Simulation summary

Calculations on Au$_{3}$KNa$_{2}$PSb (R3m, no. 160) (under biaxial strain of -0.8% in the (0001) plane) with r²SCAN yield an a of 5.837 Å, a lattice parameter c of 20.14 Å, a ρ of 6.947 g/cm3, a nearest-neighbor distance averaged over all atoms of 2.765 Å, a shortest Sb–neighbor distance in the first coordination shell of 2.713 Å and a d$_{max}$ from Sb to its first coordination shell of 2.713 Å.
With HSE06, we obtain for ordered CaCu$_{2}$Te$_{1.5}$Se$_{0.5}$ (Cm, no. 8) (at 6 GPa) a theoretical smallest direct gap of 1.786 eV.
With PBEsol, we obtain for Cu$_{2}$MoTi (Imm2, no. 44) (fixed TiMoAl$_{2}$ cell) a density of states within about 0.2 eV of the Fermi energy of 1.243 states/eV per atom, a mean carrier speed at the Fermi energy of 1.729 10⁵ m/s, a Drude ħω_p (rms average over x, y and z) of 2.824 eV and an orientation-averaged ρλ product of 12.21 10⁻¹⁶ Ω m².
Calculations on ordered Cu$_{2}$SnSTe$_{0.5}$Se$_{1.5}$ (P1, no. 1) with LDA (remark: doubtful: it includes the strain energy of another functional's geometry) yield an enthalpy of formation of -0.2 eV atom⁻¹.
Calculations on AlGaNP (Pmc2$_{1}$, no. 26) with LDA (remark: doubtful: it includes the strain energy of another functional's geometry) yield an enthalpy of formation of -0.7 eV atom⁻¹.
Calculations on Al$_{3}$La$_{2}$Sn (Pmm2, no. 25) with PBEsol yield an enthalpy of formation of -0.6 eV atom⁻¹.
With MN15-L, we obtain for CdInLiSe$_{3}$ (Cm, no. 8) (biaxially strained by +2.4% in the (001) plane, cell otherwise fixed) a theoretical band gap of 1.6 eV.
Calculations on AuPd (P$\bar{6}$m2, no. 187) with PBEsol yield a density of states within about 0.2 eV of the Fermi energy of 0.643 states/eV per atom, a mean carrier speed at the Fermi energy of 5.163 10⁵ m/s, a Drude ħω_p (rms average over x, y and z) of 5.905 eV, an ab-plane unscreened plasma frequency of 6.280 eV, a c-axis Drude plasma frequency of 5.071 eV and an orientation-averaged ρλ product of 8.865 10⁻¹⁶ Ω m².
Calculations on Cl$_{2}$FK (P4/mmm, no. 123) with DD-r²SCANH yield a theoretical band gap of 5.6 eV.
Calculations on CoIrSi$_{4}$Ta$_{2}$Zr$_{2}$ (C222, no. 21) with MACE-MPA-0 (machine-learned potential) yield an atomic volume of 16 Å3/atom.
Calculations on TaNb2Mn (Immm) with r²SCAN yield a theoretical band gap of 0.0 eV.
With PBEsol, we obtain for AsIn$_{3}$N$_{2}$ (Cmc2$_{1}$, no. 36) an enthalpy of formation of 0.0 eV atom⁻¹.
Calculations on BaSe$_{4}$W (I4$_{1}$/amd, no. 141) (biaxially strained by +2% in the (001) plane, cell otherwise fixed) with PBEsol yield a strain energy per atom of 3.754 meV atom⁻¹ and a mean biaxial stress (tension positive) of 0.789 GPa.
With PBEsol, we obtain for AlB3N4 (P-43m) (-1% uniaxial strain along [110]) an atomic volume of 7 Å3/atom.
With optPBE-vdW, we obtain for AgLaScY (P4mm, no. 99) a lowest zone-center optical phonon frequency (negative if imaginary) of 77.53 cm^-1.
Calculations on Al$_{3}$Mg$_{2}$Rh (R$\bar{3}$m, no. 166) with HSE06 yield a density of states within about 0.4 eV of the Fermi energy of 0.276 states/eV per atom.